compound & symmetry & theory & magnetic moment [μB per atom] \\
\hline
Ta$_{4}$Pt$_{5}$Si$_{4}$ & I4/m & DFT (PBE) & 0.00 \\
monoclinic Au$_{2}$LuLaO$_{4}$ & C2/m & hybrid DFT (HSE06) & 0.00 \\